Simulation summary

Within r2SCAN+rVV10 shifted to the HSE06 gap, C₉H₁₄O₃ (space group P1̄) is found to have a refractive index at 589 nm (at 36° from c) of 1.61, a refractive index at 589 nm (at 29° from b) of 1.66 and a refractive index at 589 nm (at 57° from c) of 1.77.
Within r2SCAN+U, Ag1 Br8 Li2 U1 (space group P1̄) is found to have a volume of 32.0 Å³/atom.
C₁₄H₁₀Cu₂N₆O (space group Pc) was studied in r2SCAN+rVV10 shifted to the HSE06 gap, where its refractive index at long wavelengths equals 1.90, its electronic permittivity equals 3.62, its refractive index at 589 nm equals 2.16, its birefringence at long wavelengths equals 0.371, its birefringence at 589 nm equals 0.693 and its onset of direct absorption at 1 per μm equals 2.21 eV.
Br6 Cs2 Ge1 Mn1 (space group Fm3̄m) was studied in hybrid DFT (HSE06), where its calculated band gap equals 2.78 eV.